La3Ce2PuN6 [C2/m]; DFT (r2SCAN); resistivity times mean free path along worst axis: 37.4 ×10⁻¹⁶ Ω m²; spin polarisation of current: -56 %
Cu4Pd4Fe [I4/mmm, no. 139]; DFT (r2SCAN); electrons per atom (filled shells, Fe 3d): 6.4; band centre from the Fermi level (filled shells, Fe 3d): -4.18 eV; electrons per atom (filled shells, Pd 4d): 9.4; band centre from the Fermi level (filled shells, Pd 4d): -2.98 eV; electrons per atom (filled shells, Cu 3d): 9.8; band centre from the Fermi level (filled shells, Cu 3d): -2.63 eV
Ag2Sr2TeSF2 [P4mm, no. 99]; DFT (r2SCAN); nearest neighbours (Sr–F): 2.48 Å; nearest neighbours (Ag–S): 2.71 Å; nearest neighbours (Ag–Te): 2.89 Å
Ta4CrMn [P4/mmm]; DFT (r2SCAN); magnetisation: 0.032 T; spin polarisation at Fermi level: -22 %
Zn9Ni4Zr11 [Cmmm, no. 65]; DFT (r2SCAN); volume: 17.5 Å³/atom
Au8Ag2Mn [C2/m, no. 12]; DFT (r2SCAN); states at the Fermi level per eV per atom of its element (Mn 3d): 0.28; states at the Fermi level per eV per atom of its element (Ag 4d): 0.048; states at the Fermi level per eV per atom of its element (Au 5d): 0.073
La4O4(PO4)Cl [Pmn21]; r2SCAN shifted to the HSE06 gap; onset of direct absorption at 1 per μm: 6.36 eV; calculated onset above band gap: 0.31 eV; onset of direct absorption at 10 per μm: 6.74 eV; direct absorption at 589 nm: 0.00 per μm; efficiency of an ideal solar cell 0.5 μm thick by direct absorption: 0.0 %
Rb3(AsF6)Cl2 [C2/m]; DFT (r2SCAN); mean Bader basin volume (Rb): 28.5 Å³; mean Bader basin volume (As): 5.1 Å³; mean Bader basin volume (Cl): 38.6 Å³; mean Bader basin volume (F): 16.7 Å³
Y2PdGeSi [C2/m]; hybrid DFT (HSE06); sizes of the largest moments within atomic spheres (Y): 0.15 μB
NiCdF6 [R-3, no. 148]; r2SCAN+U; electron mass (in the ab plane): 6.8 m_e; electron mass (along c): 3.6 m_e
Ni2YGe3 [I4/mmm, no. 139]; DFT (r2SCAN); mean Bader basin volume (Y): 14.8 Å³; mean Bader basin volume (Ni): 14.3 Å³; mean Bader basin volume (Ge): 18.2 Å³
InSnTe3 [C2/m]; r2SCAN+rVV10; mean interband ε2 from 800 to 2500 nm: 12